rev-vdW-DF2 run on the reaction NiCp(NO)(g) + 3 H2(g) → Ni(s) + CpH(g) + NH3(g) + H2O(g) (remark: this method missed its lab check, putting depositions too far uphill) finished: E_elec(products) − E_elec(reactants) = -3.19 eV, reaction free energy at 200 °C with each gas at 1 bar = -2.31 eV, reaction free energy at 300 °C with each gas at 1 bar = -2.23 eV, reaction free energy at 400 °C with each gas at 1 bar = -2.15 eV
r2SCAN+rVV10//rev-vdW-DF2 run on the reaction MoO2Cl2(g) + 10 SiH3Cl(g) → MoSi2(s) + 6 SiCl2(g) + 2 SiO(g) + 15 H2(g) (remark: this method missed its lab check, putting depositions too far uphill) finished: E_elec(products) − E_elec(reactants) = 10.40 eV, reaction free energy at 200 °C with each gas at 1 bar = 2.63 eV, reaction free energy at 300 °C with each gas at 1 bar = 1.19 eV, reaction free energy at 400 °C with each gas at 1 bar = -0.26 eV
RPBE//rev-vdW-DF2 run on reaction Ru(dmpd)2(g) + 39/2 O2(g) → Ru(s) + 14 CO2(g) + 11 H2O(g), dmpd: 2,4-dimethylpentadienyl (remark: this method missed its lab check, putting depositions too far uphill) finished: E_elec(products) − E_elec(reactants) = -80.04 eV, reaction free energy at 200 °C with each gas at 1 bar = -82.40 eV, reaction free energy at 300 °C with each gas at 1 bar = -82.99 eV, reaction free energy at 400 °C with each gas at 1 bar = -83.58 eV
optB88-vdW//rev-vdW-DF2 run on the reaction IrCp(CO)2(g) + 4 AlH(CH3)2(g) → IrAl(s) + AlCp(g) + 2 Al(CH3)3(g) + 2 CO(g) + H2(g) + 2 CH4(g) (remark: this method missed its lab check, putting depositions too far uphill) finished: E_elec(products) − E_elec(reactants) = -2.97 eV, reaction free energy at 200 °C with each gas at 1 bar = -4.17 eV, reaction free energy at 300 °C with each gas at 1 bar = -4.45 eV, reaction free energy at 400 °C with each gas at 1 bar = -4.71 eV